DFT results

1. single Ca atom on free-standing monolayer 1H-MoS2 doped with O at both S sites of one column, adsorbed state, relaxed: r2SCAN+rVV10 (remark: the spin state depends on the k-mesh) Hirshfeld moment of Ca 0.00 μB, net spin moment 2 μB